DFT results

compound	symmetry	method	result
CuNi2Co	P4/mmm	PET-OMat-S (machine-learned potential)	highest Γ-point phonon frequency of the simulation cell 288.1 cm⁻¹
monoclinic La₂Pb₂SO₃Cl₂	Pm, monoclinic	PBEsol	highest Γ-point phonon frequency of the simulation cell 436.8 cm⁻¹
CaTlInBr4	Cm	HSE06	highest Γ-point phonon frequency of the simulation cell 199.7 cm⁻¹; E_mix (ref. CaTl₂Br₄ and CaIn₂Br₄, both C2/m) 1.488 meV per atom
rhombohedral Sr₂AuO₂I	R3̄m, rhombohedral	PBEsol	highest Γ-point phonon frequency of the simulation cell 590.3 cm⁻¹
monoclinic Zn₂Si₂As₃P	C2, monoclinic	PBEsol	highest Γ-point phonon frequency of the simulation cell 451.5 cm⁻¹; E_mix (ref. ZnSiP₂ and ZnSiAs₂, both I4̄2d) 3.331 meV per atom
trigonal barium arsenide (Ba₃As₂)	P3̄m1, trigonal	N12	highest Γ-point phonon frequency of the simulation cell 128.1 cm⁻¹
monoclinic Cu₂In	C2/c, monoclinic	PET-OMat-S (machine-learned potential)	highest Γ-point phonon frequency of the simulation cell 200.1 cm⁻¹
cubic Ni₃PtAl₈	Pm3̄m, cubic	EAM (force field)	highest Γ-point phonon frequency of the simulation cell 302.6 cm⁻¹; E_mix (ref. PtAl₂ and NiAl₂, both Fm3̄m) 9.394 meV per atom
monoclinic barium cyanamide (BaCN₂)	C2/m, monoclinic	PBEsol	highest Γ-point phonon frequency of the simulation cell 2008 cm⁻¹
monoclinic TeOS	P2₁/m, monoclinic	HSE06+D3(BJ)	highest Γ-point phonon frequency of the simulation cell 649.9 cm⁻¹
rhombohedral Ir₄SeS₃F₄	R3m, rhombohedral	HSE06+D3	highest Γ-point phonon frequency of the simulation cell 460.2 cm⁻¹; E_mix (ref. IrSF and IrSeF, both R3m) -0.044 meV per atom
trigonal RbScGeBr₆	P312, trigonal	r2SCAN+D3(BJ)	highest Γ-point phonon frequency of the simulation cell 254.4 cm⁻¹